Computed values

hexagonal La2O3 (space group P-3m1), Y on La's site next to Y on La's site, in its lowest form at each charge / DD-r2SCAN (remark: its two charges lie on unlike sites or axes; not checked against measurements) / transition level above valence band (+1/0): 0.99 eV / pressure coefficient of the transition level's height above the valence band (+1/0): -19 meV/GPa / pressure coefficient of the transition level's depth below the conduction band (+1/0): 22 meV/GPa
ordered AlSb0.75As0.25 (space group P-43m, no. 215), Si on the Sb site (Si_Sb), an ordered alloy / HSE06 (remark: spin-orbit coupling matters here, and is left out; may be too deep; not checked against measurements) / transition level above valence band (0/-1): 0.19 eV / transition level below conduction band (0/-1): 1.24 eV
wurtzite GaN (space group P63mc), As on N's site next to As on N's site, net spin 1 μB at charge +1 and 0 μB at charge 0 / HISS (remark: this method missed its lab check) / transition level above valence band (+1/0): 1.50 eV / transition level below conduction band (+1/0): 2.55 eV
wurtzite ZnO (space group P63mc), As on O's site, net spin 2 μB at charge +1 and 1 μB at charge 0 / DD-r2SCAN / transition level above valence band (+1/0): 1.76 eV / transition level below conduction band (+1/0): 1.59 eV